compound & symmetry & functional & mean atomic volume [Å^3/atom] \\
\hline
ZnAl2SeTe3 & P1 & vdW-DF-C09 & 28.8 \\
HfNbSi2O7 & C2 & r²SCAN & 11.8 \\